Computed values

optB88-vdW//r2SCAN+rVV10 gives the reaction MoO2(acac)2 → C10H13MoO6* + H* (by C-H scission, on the surface's metal atoms; MoO2(acac)2 = bis(acetylacetonato)dioxomolybdenum) at a full inhibitor layer of aniline (bound by aniline → C6H6N* + ½ H2; 4.5 per nm²), less one molecule per cell, on TiN (100), bare (1.78 nm² periodic slab model) (remark: not checked against measurements; other bonds change too) a reaction energy from the separated reactants to the adsorbed products of -0.44 eV.

r2SCAN+rVV10 gives the reaction Ir(acac)3 → C15H20IrO6* + H* (by C-H scission; Ir(acac)3 = tris(acetylacetonato)iridium) on bare (0001) face of ruthenium (1.57 nm² periodic slab model) a d_TS(C–H) of the bond cleaved in the reaction of 1.41 Å, a lower bound on the saddle-point imaginary frequency of 752 cm⁻¹ and a ΔZPE‡ relative to the separated reactants of -0.27 eV.

transition-state theory on r2SCAN+rVV10 gives the reaction [CH3S]* + HfCl4 → Cl* + [CH3S]HfCl3 at a full inhibitor layer of methanethiol (bound by MeSH + OH* → CH3S* + H2O; 3.3 per nm²) on amorphous HfO2 with 6.7 OH/nm² (1.19 nm² slab cell, gas phase at 10 Pa) (remark: not checked against measurements; from a constrained structure, not a true saddle; one patch of a glass that a learned potential made; the constraint may raise the top; the products lie above the transition state; with estimated vibrations) a log10 of the attempt frequency for reaction from the adsorbed state in s⁻¹ at 250 °C of 13.1 and a log10 of the rate constant from the adsorbed state in s⁻¹ at 250 °C of 2.8.

r2SCAN+rVV10 gives tricarbonyl(trimethylenemethane)ruthenium adsorbed on a full inhibitor layer of (dimethylamino)dimethyl(3,3,3-trifluoropropyl)silane (bound by SiMe2(C2H4CF3)(NMe2) + H* → SiC5H10F3* + C2H7N; 2.1 per nm²), less one molecule per cell, on amorphous SiO2 with 4.1 OH/nm² (1.45 nm² periodic slab model) (remark: not checked against measurements; one patch of a glass that a learned potential made; the slab has a lower form) an E_ads of the molecule (negative = bound) of -0.66 eV.

r2SCAN+rVV10 predicts that the reaction [C6H5O]* + Hf(NMe2)4 → NMe2* + [C6H5O]Hf(NMe2)3* (Hf(NMe2)4 = tetrakis(dimethylamido)hafnium) at a full inhibitor layer of phenol (bound by phenol → C6H5O* + ½ H2; 2.7 per nm²) on bare (110) face of tungsten (1.48 nm² periodic slab model) (remark: an unconfirmed saddle) has a Bader partial charge on the reacting W atom in the transition-state structure of 0.29 e, a Bader partial charge on the reacting O atom in the transition-state structure of -1.25 e, a Bader partial charge on the reacting Hf atom in the transition-state structure of 2.45 e and a Bader partial charge on the reacting N atom in the transition-state structure of -1.16 e.

rev-vdW-DF2//r2SCAN+rVV10 predicts that the reaction Ru(chd)(CO)3 → Ru(CO)3* + chd* (Ru(chd)(CO)3 = tricarbonyl(1,3-cyclohexadiene)ruthenium) at a full inhibitor layer of acetylacetone (enol) (bound by Hacac → C5H7O2* + ½ H2; 2.7 per nm²) on bare (111) face of copper (1.48 nm² periodic slab model) (remark: not checked against measurements; from a constrained structure, not a true saddle; the inhibitors move aside, over an unknown barrier) has a transition-state energy relative to the separated reactants of 0.67 eV, an activation energy from the adsorbed state of 0.83 eV and a transition-state destabilization by the inhibitor (positive if raised), inhibited minus uninhibited surface at their respective best sites of 1.19 eV.

transition-state theory on r2SCAN+rVV10 gives the reaction C4H9S* + H* → BuSH at a full inhibitor layer of butanethiol (bound by BuSH + OH* → C4H9S* + H2O; 5.8 per nm²) on hydroxylated (0001) surface of hexagonal La2O3 with 10.0 OH groups per nm² (1.20 nm² periodic slab model) (remark: this method missed its lab check on layers' densities and losses; the slab has a lower form; the surface has many forms, and lower ones may exist) an activation energy of the forward reaction from the local Arrhenius slope at 250 °C of 0.68 eV, a log10 of the forward pre-exponential factor (in s⁻¹) at 250 °C of 12.9, a log10 k_fwd (k_fwd in s⁻¹) at 250 °C of 6.3, a log10 of the rate constant of the reverse reaction in s⁻¹ at 250 °C of 11.9, an E_a for desorption of the gaseous product (Arrhenius, 250 °C) of 0.77 eV and a log10 of the prefactor of desorption of the gaseous product in s⁻¹ at 250 °C of 17.9.

rev-vdW-DF2//r2SCAN+rVV10 predicts that the reaction Ru(CO)3(tmm·H)* + H2 → RuH(CO)3* + tmm·H2 on amorphous WO3 with 4.1 OH per nm² (a model of tungsten's native oxide), carrying the product of O-H* + Ru(tmm)(CO)3 → O-Ru(CO)3(tmm·H)* (1.46 nm² cell) (remark: not checked against measurements; one patch of a glass that a learned potential made) has a reaction energy from the separated reactants to the adsorbed products of -0.55 eV, a reaction energy including product desorption, relative to the separated reactants of -0.13 eV and a desorption energy of the gaseous by-product of 0.42 eV.